Computed values

Crystal; Theory; Shortest bond from adsorbate O to surface Hf [Å]
O_ad on the Hf/N-terminated (100) facet of HfN; rev-vdW-DF2; 1.80